Simulation summary

formula	theory	remark	result
isolated Au adatom at the B-type step (triangular microfacet) on Pd(111)	transition-state theory on RPBE with PBEsol's prefactor	the same calculation in r2SCAN+rVV10 missed its lab check on barriers; the slab's magnetism may be an artefact; the prefactor is assumed, and may be tenfold off	rate per path of descending the step by exchange (25 °C) 220000 s⁻¹; rate per path of descending the step by exchange (100 °C) 5e+06 s⁻¹; rate per path of descending the step by exchange (250 °C) 1.8e+08 s⁻¹; rate per path of descending the step by exchange (400 °C) 1.3e+09 s⁻¹
a single Ru adatom at an A step (with a square microfacet), with Co in every third site of its edge, of Ru(0001)	transition-state theory on r2SCAN+rVV10 with PBEsol's prefactor	this method missed its lab check on barriers; functionals disagree on its spin; the added element's arrangement is assumed; the prefactor is assumed, and may be tenfold off	rate per path of descending the step by exchange (25 °C) 88000 s⁻¹; rate per path of descending the step by exchange (100 °C) 3e+06 s⁻¹; rate per path of descending the step by exchange (250 °C) 1.6e+08 s⁻¹; rate per path of descending the step by exchange (400 °C) 1.5e+09 s⁻¹
isolated Mn adatom at the B-type step (triangular microfacet) on Rh(111)	transition-state theory on r2SCAN+rVV10 with PBEsol's prefactor	this method missed its lab check on barriers; the slab's magnetism may be an artefact; the prefactor is assumed, and may be tenfold off	rate per path of descending the step by exchange (25 °C) 1500 s⁻¹; rate per path of descending the step by exchange (100 °C) 110000 s⁻¹; rate per path of descending the step by exchange (250 °C) 1.3e+07 s⁻¹; rate per path of descending the step by exchange (400 °C) 1.9e+08 s⁻¹
isolated Fe adatom at the B-type step (triangular microfacet) on Cu(111)	transition-state theory on r2SCAN+rVV10	this method missed its lab check on barriers; the prefactor is assumed, and may be tenfold off; only a scale, as the barrier is under 3 kT	rate per path of descending the step by exchange (400 °C) 1.3e+11 s⁻¹
isolated Mg adatom on Ti(0001) at an A step (square microfacet)	transition-state theory on r2SCAN+rVV10 with PBEsol's prefactor	this method missed its lab check on barriers; the prefactor is assumed, and may be tenfold off	rate per path of descending the step by exchange (25 °C) 0.00036 s⁻¹; rate per path of descending the step by exchange (100 °C) 0.58 s⁻¹; rate per path of descending the step by exchange (250 °C) 2600 s⁻¹; rate per path of descending the step by exchange (400 °C) 280000 s⁻¹